Simulation summary

InGaZnO₄ (amorphous, quench rate = 3 K/ps), O atom (bonded to 1 In, 1 Ga and 1 Zn; 2.29 Å from the defect) at interstitial H (charge -1; as a hydroxyl; nearest metals Ga at 2.4 Å, Ga at 2.5 Å, Zn at 2.5 Å, Ga at 2.8 Å and In at 2.8 Å) by HSE06 on r2SCAN geometries (remark: such values missed their lab check; a learned potential made the glass; the structure isn't a minimum in HSE06; metals trap two of the electrons, and in HSE06 such forms are almost never as stable as charge +1; includes a lasting rearrangement of the glass) → NQCC C_Q for ¹⁷O 5.99 MHz